| crystal | space group | case | method | remark | result |
|---|---|---|---|---|---|
| atomic O adsorbed on Al/Ni-terminated NiAl(110) precovered with 8.5 CO per nm² | - | 0.94 nm² cell | RPBE//rev-vdW-DF2 | the same calculation in rev-vdW-DF2 missed its lab check on clean surfaces; the surface itself rearranges | formation energy ΔEf with respect to gaseous H2O and H2 -0.36 eV; adsorption energy difference from the bare surface (positive if weaker) -0.01 eV |
| Al(C2H5)2 adsorbed on Al-terminated RuAl(100) | - | - | rev-vdW-DF2 | - | minimum bond length from adsorbed-species aluminum to surface ruthenium 2.50 Å; minimum Al(ads)-Al(surf) bond distance 2.59 Å; minimum bond length from adsorbed-species carbon to surface aluminum 2.38 Å; longest Al–C bond in the adsorbed species 2.10 Å; C-C bond length of the adsorbed species 1.54 Å |
| wurtzite gallium nitride | - | point defect N_{Ga}, charge +2, atom: Ga with 3 N at 1.88 to 1.91 Å, 3.7 Å from the defect | r2SCAN | - | QTAIM atomic charge of Ga in the ground state 1.54 e; shift in the QTAIM atomic charge of Ga from its value in the defect-free crystal -0.07 e |
| Pca2₁ Hf0.5Zr0.5O2 with 6.25% Gd on cation sites, compensated by vacancies on 1.56% of O sites | - | clamped to the polar phase's (111) plane at -1% biaxial strain, in its own lowest orientation, one quasi-random Hf15Zr15Gd2O63 cell | PBEsol | not checked against measurements | energy above the polar Pca2_1 film 0.0 meV per formula unit |
| Ru(0001) slab with an adatom | - | reaction Ru(CO)2* + CO(g) → Ru(CO)3* at the added Ru atom (originally bonded to 3 Ru), 1.57 nm² cell | rev-vdW-DF2//r²SCAN+rVV10 | not checked against measurements; a state may be metastable; its electronic state is in doubt | energy of reaction for ligand uptake -1.96 eV |
| OH-terminated α-cristobalite SiO2(101), 4.9 single SiOH/nm² | - | reaction O-SiMe2(NMe2)* + NH2 → O-SiMe2(NMeCH2)* + NH3 (hydrogen abstraction by a radical; following O-H* + SiMe2(NMe2)2 → O-SiMe2(NMe2)* + HNMe2; the grafted Si is bonded to one O of the surface), 1.63 nm² cell | ωB97M-V//r²SCAN+rVV10 | not checked against measurements | E_ads of the unreacted molecule (negative = bound) -0.08 eV; overall reaction energy, from separated reactants to separated products -0.63 eV; energy of reaction from isolated reactants to adsorbed products, before any product desorbs -0.78 eV; ΔE_des of the gaseous product 0.15 eV |
| MnP-type ZrTe | Pnma | r2SCAN structure, axes b < c < a | PBEsol + Boltzmann transport with a constant mean free path | the same calculation in r2SCAN missed its lab check | apparent carrier conc. n_Hall at 295 K (from magnitude of avg. RH) 0.614 ×10²² cm⁻³; Hall mobility per nm of mean free path at 295 K 2.79 cm²/(V s) |
| LiCa2Ge3 | Pnnm | r2SCAN structure, axes c < a < b | PBEsol + Boltzmann transport with a constant relaxation time | the same calculation in r2SCAN missed its lab check on Hall coefficients for a constant mean free path; so anisotropic that a polycrystal's value can lie far from the mean; numerically unsure, as it hardly conducts in one direction | ordinary Hall effect (OHE) coefficient in a weak a-axis magnetic field at 295 K (negative for electrons) 4.65 ×10⁻¹⁰ m³/C; ordinary Hall coefficient R0 at 295 K in a weak field parallel to b (negative for electron-like carriers) 13.2 ×10⁻¹⁰ m³/C; ordinary Hall coefficient R0 in the low-field limit (T = 295 K, H ∥ c, negative for electrons) 8.85 ×10⁻¹⁰ m³/C; 295 K ordinary Hall coeff. (low field, avg. over directions, − for electrons, + for holes) 8.88 ×10⁻¹⁰ m³/C |
| P + La system (two neutral atoms in free space) | - | lowest electronic state found | scalar-relativistic r²SCAN | - | highest occupied one-electron energy level at an internuclear separation of 2 Å -3.22 eV; highest occupied one-electron energy level at an internuclear separation of 2.2 Å -3.51 eV |
| 5-fold site on the GaF3(01-12) surface | - | reaction Ga(TMEDA)* + 3 F* → Ga vacancy + GaF3(TMEDA)(g) (TMEDA = tetramethylethylenediamine) at a top Ga atom (originally bonded to 5 F), 2.01 nm² cell | ωB97M-V//r²SCAN+rVV10 | not checked against measurements | energy cost of releasing the etch product from the surface into the gas phase 5.58 eV |
| beta-silicon nitride | - | point defect Zn_{i} | DD-RSH-CAM | a lower state may be missing; this method missed its lab check | (2+/+) CTL above the VBM 3.29 eV; (2+/+) CTL below the CBM 3.59 eV; (+/0) CTL above the VBM 3.90 eV; (+/0) CTL below the CBM 2.98 eV; (0/2-) CTL above the VBM 5.90 eV; (0/2-) CTL below the CBM 0.98 eV |
| amorphous In-Ga-Zn oxide (In:Ga:Zn = 5:1:3) | - | In atom (bonded to 5 O; 3.54 Å from the defect) at interstitial H (charge -1; as a hydroxyl; nearest metals Zn at 2.4 Å, Zn at 2.5 Å, In at 2.5 Å, In at 2.9 Å and In at 3.3 Å) | r2SCAN | not checked against measurements; a learned potential made the glass; it may ionize in a larger cell; metals trap two of the electrons, and in HSE06 such forms are almost never as stable as charge +1; includes a lasting rearrangement of the glass; without the cell's charged background, about 0.2 eV higher per unit of positive charge; with the core hole its sign may differ | ΔEB(In 1s, initial state) with respect to the pristine-film In average 0.18 eV; change in the atom's initial-state In 1s binding energy on introducing the defect -0.01 eV |
| 2H-aluminum nitride | - | point defect Ir_{Al}, in its lowest form at each charge | r2SCAN | not checked against measurements | relaxation volume in charge state 0 5.7 Å³; biaxial strain coefficient of the formation energy, (001) plane, tensile strain positive, charge state q = 0 -216 meV/%; formation energy change per unit tensile strain under [100] uniaxial stress, defect charge 0 -77 meV/% |
| the reaction acac* + O* → CH3C(O)CHC(CH2)O* + OH* on Rh(211) | - | acac: acetylacetonate | optB88-vdW//rev-vdW-DF2 | the same calculation in rev-vdW-DF2 missed its lab check; a lower path, on which other bonds change too, may exist; the barrier may be too low, as DFT didn't follow the whole path | Ea relative to separately adsorbed reactants 0.94 eV |
| amorphous SiO2 with one OH group per six Si atoms (Si36O75H6 model) | - | one H2O molecule, at one cell's bottleneck, in a ring of 7 Si and 7 O atoms, centred 2.25 Å from the nearest atom of the undisturbed glass, closest contact H to O 1.62 Å | r²SCAN on r²SCAN+rVV10 geometries | not checked against measurements; the glass is a bond-switching model; a lower path may be missing | permeation activation energy EP (maximum along the most favorable pathway through the glass, measured from the free gas) 0.53 eV; diffusion energy barrier ΔE_diff (top of the easiest pathway through the glass, with the lowest-energy site as zero) 1.19 eV |
| rock salt magnesium oxide | - | point defect Au_{Mg}, charge -1, no free-carrier scattering, 1e20 defects/cm³, 300 K, relaxation-time approximation | r²SCAN + T-matrix and Boltzmann transport | this method missed its lab check on dopants that give free carriers; the defect's scattering is probably a little low; may not be converged in the phonon mesh | phonon frequency at 50% thermal conductivity accumulation 6.8 THz; phonon MFP at 50% thermal conductivity accumulation 23 nm |
| LaCu2 | P6/mmm | (11-20) top surface, current along [0001], single crystal with fully diffuse surfaces | r²SCAN + a Boltzmann size-effect model | not checked against measurements; its bulk resistivity comes from a calculation that missed its lab check | thin-film resistivity at 295 K and 5 nm thickness 38.8 μΩ-cm; thin-film resistivity at 295 K and 10 nm thickness 33.0 μΩ-cm; thin-film resistivity at 295 K and 20 nm thickness 29.9 μΩ-cm |
| an isolated pair of neutral Na and Re atoms | - | lowest electronic state found, the interaction energy over the bare nuclei's repulsion | scalar-relativistic r²SCAN | not checked against measurements | φ(r = 0.25 Å) 0.166; φ(r = 0.3 Å) 0.127; φ(r = 0.35 Å) 0.0983; φ(r = 0.4 Å) 0.0780; φ(r = 0.45 Å) 0.0628; φ(r = 0.5 Å) 0.0507 |
| interstitial H in amorphous In-Ga-Zn oxide (In:Ga:Zn = 4:1:1) | - | 174-atom sample no. 2, Fermi level at the conduction band minimum, against ½H2 | HSE06 | a learned potential made the glass; not checked against measurements | formation energy of the energetically most favourable site, charge +1 -1.25 eV; formation energy at the most stable site in charge state -1 (hydride only at charge -1) 0.81 eV |
| an isolated pair of neutral Cu and W atoms | - | lowest electronic state found, relative to the separate atoms | scalar-relativistic ωB97M-V | not checked against measurements; lacks spin-orbit coupling, which matters here | interaction energy at a separation of 1.6 Å 7.783 eV; interaction energy at a separation of 1.8 Å 2.045 eV; interaction energy at a separation of 2 Å -0.486 eV; interaction energy at a separation of 2.2 Å -1.525 eV |
| OH-terminated amorphous InGaZnO4 (6.9 OH/nm²) | - | reaction O-H* + Si(OEt)4 → O-Si(OEt)3* + EtOH (first ligand exchange), 1.16 nm² cell | transition-state theory on ωB97M-V//r²SCAN+rVV10 | r2SCAN+rVV10 missed its lab check on barriers; a more strongly bound state lies off this path; one patch of a glass that a learned potential made | lg(k/s⁻¹), adsorbed state → TS, at 100 °C 3.1; lg(k/s⁻¹), adsorbed state → TS, at 200 °C 4.9; lg(k/s⁻¹), adsorbed state → TS, at 300 °C 6.2; lg(k/s⁻¹), adsorbed state → TS, at 400 °C 7.0 |
| defect complex of an oxygen vacancy and an added nitrogen atom near the a-Al2O3/a-InGa3Zn2O8 heterointerface | - | 0.8 Å into the amorphous InGa3Zn2O8 from interface 2 | HISS | one site in one model; a metastable level in HSE06; the glass itself may hold the carrier; the same calculation in HSE06 missed its lab check | (+1/0) charge transition level above the VBM of amorphous InGa3Zn2O8 2.90 eV; (0/-1) charge transition level above the VBM of amorphous InGa3Zn2O8 3.01 eV |
| exit-channel complex of the gas-phase TaF5 + AlI3 → TaF4I + AlFI2 ligand exchange | - | singlet | r²SCAN-D4//ωB97X-D3(BJ) | not checked against measurements | H − H(separated reactants) at 298 K -123.8 kJ mol⁻¹ |
| OH-terminated amorphous Al2O3 (7.2 OH nm⁻²) | - | band of the bend of OH bonded to Al (mixed with the Al-O stretch of OH bonded to Al; the higher in wavenumber of 2 such; 2 modes per cell), 1.1 nm² cell | r²SCAN+rVV10 | such values missed their lab check in r2SCAN+rVV10; one small patch, and a learned potential made the glass | harmonic frequency ω of the band's lowest-frequency mode 729 cm⁻¹; highest harmonic frequency in the band 754 cm⁻¹ |
| Si(001)-2×1 with all other surface sites capped by H | - | band of the bend of SiH bonded to B and two Si (mixed with the rock of BH2 bonded to Ge and Si; one mode per cell) at the reacting site after the step BH3(g) → BH2* + H* (at the two atoms of one dimer (bare Si and bare Ge)), 2.4 nm² cell | rev-vdW-DF2 | the product may have lower forms | harmonic wavenumber 606 cm⁻¹ |
| a-InGaZnO (In:Ga:Zn = 1:1:2) with one O atom replaced by N | - | at an O site originally bonded to Ga at 1.90 Å, Zn at 2.08 Å, In at 2.09 Å, Zn at 2.25 Å | r2SCAN | a learned potential made the glass; not checked against measurements, and a related check on crystals missed; a single hole may be bound too weakly; one site in one model; the holes would rather be in the valence band | (+/0) CTL below the CBM 1.48 eV; (+/0) CTL above the VBM -0.16 eV |
| one Al atom on free-standing monolayer 1T-SnS2 with two S vacancies, one in each face and as close as they can be | - | - | r²SCAN+rVV10 | not checked against measurements | out-of-plane migration barrier through the layer, starting at the deepest site 1.75 eV |
| gas-phase reaction In(OMe)3 + H2S → In(OMe)2(SH) + MeOH | - | - | transition-state theory on PBE0-D3(BJ) | not checked against measurements; the reactants first form a complex; the barrier from the reactants' complex may be much higher; at the collision or kT/h limit | log10 of the pseudo-first-order rate constant in s⁻¹ at 100 Pa of co-reactant and 200 °C 6.8; log10 of the pseudo-first-order rate constant in s⁻¹ at 100 Pa of co-reactant and 300 °C 6.8 |
| fluorinated m-HfO2(-111) (18.3 F/nm²) with adsorbed CF2 | - | coverage 0.76 per nm², intact | RPA+rSE@PBEsol//r²SCAN+rVV10 | not checked against measurements; the surface is metastable, as it has a lower form | energy of adsorption, negative when adsorption is favorable -0.88 eV |
| unsupported 6-cation-layer (001) slab cleaved from ferroelectric o-HfO2 (Pca21) | - | polar axis c, 1×2 cell, with 2 × (OH⁻ added on the positive face and H⁺ added on the negative face), doped with 2 Lu for Hf and 1 O vacancy per 52 Å² cell, dopants in the outermost cation layer at the polarization's negative face | r²SCAN+rVV10 | not checked against measurements | solution energy (taking up bixbyite Lu2O3 and giving off monoclinic HfO2) -0.275 eV per Lu |
| gaseous trimethoxoaluminium (Al(OMe)3) | - | C atom (bonded to 3 H and O; one of 3 alike), isolated molecule | r²SCAN+rVV10 | - | carbon–hydrogen bond length 1.09 Å; carbon–oxygen bond length 1.41 Å |
| gas-phase reaction Hf(NMe2)3(NSi2H6) → Hf(NMe2)3 + NSi2H6 | - | NSi2H6: disilylamido | a collision-limit estimate on CCSD(T)//PBE0-D3(BJ) | not checked against measurements | log10 of the upper limit to the high-pressure-limit rate constant (s⁻¹) at 200 °C -35.4; log10 of the upper limit to the high-pressure-limit rate constant (s⁻¹) at 300 °C -25.8; log10 of the upper limit to the high-pressure-limit rate constant (s⁻¹) at 400 °C -19.0 |